Simulation summary

With r²SCAN with semicore states, we obtain for a Zn atom (bonded to 4 O at 1.97 to 2.08 Å) in a-InGaZnO4 (low density, 4.75 g/cc) (defect-free, quenched sample 3) (remark: such values missed their lab check; a learned potential made the glass) a quadrupole coupling C_Q of ⁶⁷Zn of 12.1 MHz.